First-principles data

Crystal, Symmetry, System, Method, Remark, Result
monoclinic Rb₂VF₂Cl₄, "C2/m, No. 12", "O(Cl) (site 1 of 2), on 1 of 16 sublattice sites", r²SCAN+D3(BJ)-ATM, -, net spin magnetisation per cell 3 μB; largest on-site spin moment 0.799 μB
orthorhombic CaMgNi₂In₄ (010) surface, "Amm2, No. 38", 8.4 Å thick layer, HSE06, doubtful: it includes the strain energy of another functional's geometry, γ_surf 1.03 J/m2
orthorhombic KAuSe (010) surface, "Cmcm, No. 63", 8.1 Å thick layer, HSE06, -, EA 2.17 eV
monoclinic Zr₂CoGa, "P2₁/m, No. 11", -, PBEsol, -, bulk elastic modulus 132 GPa
Mg3Cd2Zn3O8, Pm, "neutral Cd vacancy (site 2 of 2), 32-atom cell", HLE16, -, calculated widest DOS gap near the Fermi level E_F 2.300 eV; calculated ε(lowest unoccupied) − ε(highest occupied) 0.177 eV
rhombohedral MgYSc₂Zn₄, "R-3m, No. 166", -, r²SCAN+D3(BJ)-ATM+SOC, doubtful: it includes the strain energy of another functional's geometry, heat of formation -0.34 eV/atom
NiZn2Al6, P-62m, "(10-10) surface, 6.0 Å film", r²SCAN, -, ⟨d_NN⟩ 2.522 Å; film thickness t from the outermost nuclear positions 4.379 Å; shortest nearest-neighbor distance 2.443 Å
triclinic CuTiO₃, "P-1, No. 2", "N(O) (site 3 of 3), on 1 of 18 sublattice sites", PBEsol, -, net spin magnetisation per cell 0.963 μB; largest on-site spin moment 0.516 μB